Calculated properties

When a sheet of SnPtS2Se2 (Pm) (3 layers) is calculated with DFT-PBE (remark: doubtful), the IP is 5.0 eV. We ran r2SCAN+D4 on the (100) surface of KAg2AsO4 (I-42m) (11.8 Å film) and found that its IP is 5.5 eV. We ran DFT-PBEsol on the (010) surface of Ge2STe (Cm) (6.0 Å film) and found that its IP is 4.8 eV. When the (112̄0) GeSi₅ surface (P3m1) (hydrogen-terminated film, 5.9 Å thick) is calculated with PBE0@PBE, the IP is 5.6 eV. We ran HSE06@PBE on a 2D sheet of Sb₂SeTe₂ (Pm) (3-layer) (remark: doubtful) and found that its IP is 5.0 eV. When the (112̄0) face of CdMnTe₂ (cadmium manganese telluride) (P3̄m1) (4.1 Å thick film) is calculated with DFT-PBEsol, the IP is 5.0 eV. When the (11-20) surface of ScAlO3 (R3c) (7.5 Å film) is calculated with DFT-PBE, the IP is 6.4 eV. When the (100) surface of rutile GeO2 (P42/mnm) (8.9 Å film) is calculated with HSE06@PBE, the IP is 9.8 eV. We ran DFT-PBEsol on the (010) surface of TiGeO4 (Cmmm) (9.6 Å film) and found that its IP is 7.5 eV. We ran PW91 on the (112̄0) N₂SiZn surface (R3m) (9.3 Å thick film) and found that its IP is 5.3 eV. When a 2D sheet of MoS₂Se₂W (Pm) (2-layer) is calculated with PBE+D3(BJ) (remark: doubtful), the IP is 4.4 eV. When a neutral S-on-Se antisite in a sheet of WSSe (36-atom cell) is calculated with DFT-PBE (remark: doubtful), the IP is 5.1 eV. When the (0001) beta-N₄Si₃ surface (5.9 Å thick film) is calculated with HSE06@PBE, the IP is 7.1 eV. When the (100) surface of Sr2ZrTiO6 (I4/m) (5.6 Å film) is calculated with DFT-PBEsol, the IP is 5.4 eV. We ran optB88-vdW on a 2D sheet of 2H-S₂Sn (2-layer) and found that its IP is 7.1 eV. In experiments on S2Sn (P-3m1), the ionisation energy is 6.44 eV (single crystal, 300 K, slight surface contamination, possible band bending, XPS). When the (010) surface of GeSnO4 (Cmmm) (10.0 Å film) is calculated with DFT-PBEsol, the IP is 7.4 eV. We ran r2SCAN+D3(BJ) on a 2D sheet of In₅GaSe₆ (indium gallium selenide) (Cm) (layer count 1) (remark: doubtful) and found that its IP is 6.1 eV. When a sheet of W6PS5Se6 (middle pair) is calculated with hybrid DFT (HSE06) (remark: doubtful: a missing or small moment may come from starting with too little spin, or none), the IP is 5.5 eV. We ran DFT (LDA) on the (11-20) surface of GaVC2 (R3m) (6.6 Å film) and found that its IP is 4.6 eV. When a sheet of GeBi2Te4 (R3m) (1 layer) is calculated with hybrid DFT (HSE06) (remark: doubtful), the IP is 5.5 eV. When the (010) face of InGa₂Al₂As₅ (indium gallium aluminum arsenide) (Imm2) (4.0 Å thick film) is calculated with DFT (LDA), the IP is 5.4 eV. When the (111) surface of Mg3P2 (Pn-3m) (3.5 Å film) is calculated with HSE06@PBE, the IP is 4.7 eV. When a 2D sheet of beta-GaSe (layer count 1) is calculated with r2SCAN+D3(BJ), the IP is 6.1 eV. Experimentally, GaSe (phase not stated) has an ionisation energy of 5.4 eV. When the (11-20) surface of anti-CdCl2-type Cs2O (R-3m) (8.3 Å film) is calculated with HSE06@PBE, the IP is 3.2 eV. We ran HSE06@PBE on a (010)-oriented slab of InGaN₂ (indium gallium nitride) (thickness: approx. 12 Å, indexing: ordered cell) and found that its IP is 5.9 eV. When the (001) rocksalt FRb surface (Fm3̄m) (11.5 Å thick film) is calculated with DFT-PBE, the IP is 5.7 eV. We ran DFT-PBE on the (110) CsCl-type CsI surface (9.9 Å thick film) and found that its IP is 4.9 eV. Experimentally, CsI (Pm-3m) has an ionisation energy of 6.4 eV (photoemission threshold). We ran r2SCAN+D4 on a 2D sheet of AlCl₃ (aluminum chloride) (C2/m) (layer count 1) and found that its IP is 8.3 eV. We ran DFT (LDA) on the (112̄0) ferroelectric LiNbO₃ surface (R3c) (5.2 Å thick film) and found that its IP is 6.5 eV. We ran PBEsol+D3(BJ) on a 2D sheet of Bi₆S₅Sb₂Se₇ (remark: doubtful) and found that its IP is 6.1 eV. When the (110) face of ScAlN₂ (scandium aluminum nitride) (P4/mmm) (10.7 Å thick film) is calculated with DFT (LDA), the IP is 3.9 eV. When the (010) face of AlNbO₄ (aluminum niobium oxide) (Cmmm) (9.7 Å thick film) is calculated with DFT-PBE, the IP is 7.0 eV.